Simulation summary

* zincblende copper(I) chloride(1 1 0) slab, 3.8-Å-thick slab: HSE06 calculated lowest direct bandgap 3.099 eV [expt.: bulk CuCl (zincblende, F-43m): band gap 3.43 eV (4.2 K, direct)]
* TiVRuC (#164), Ir_Ru defect, 12.5% Ir-doped: PBE mean density of states in a window of roughly ±0.4 eV centred on EF 0.729 states/eV per atom